DFT results

crystal  method  transition-state Mo–O bond length for the bond being broken [Å]  magnitude of the imaginary frequency at the transition state in the rigid-slab approximation [1/cm]  q_ads(TS), net Bader charge [e]  zero-point energy correction to the forward activation energy [eV]
elementary step MoOCl* + * → MoCl* + O* on Mo(321)  rev-vdW-DF2  2.59  94  -1.39  -0.02